Simulation summary

[DFT (PBEsol)] BeZn3Se2S2 (Cmm2, orthorhombic): static relative permittivity = 9
[DFT (PBEsol)] AlVO4 (C2/m, monoclinic): static relative permittivity = 22
[DFT (PBEsol)] BaMgAsH (P4/nmm, tetragonal): static relative permittivity = 16
[DFT (PBEsol)] K5AuO2Te (P4/mmm, tetragonal): static relative permittivity = 8
[DFT (PBEsol)] HfSi2O6 (C2/c, monoclinic): static relative permittivity = 7
[DFT (PBEsol)] CaBiSbO4 (Cm, monoclinic): static relative permittivity = 31
[DFT (PBEsol)] K2TeI2Br2 (Fmmm, orthorhombic): static relative permittivity = 10
[DFT (PBEsol)] TeSeO4 (C2221, orthorhombic): static relative permittivity = 48
[DFT (PBEsol)] BaSrSnGeN4 (I-4): static relative permittivity = 19
[DFT (PBEsol)] Cs3KNa4Se2Te2 (I4mm, tetragonal): static relative permittivity = 9
[DFT (PBEsol)] Rb2TiBr4I2 (C2/m, monoclinic) (remark: doubtful): static relative permittivity = 11
[r2SCAN+D3(BJ)-ATM] trirutile ZnTa2O6: static relative permittivity = 38 [experiment: ZnTa2O6 (Pbcn): static permittivity 37.6 (ceramic, microwave frequency)]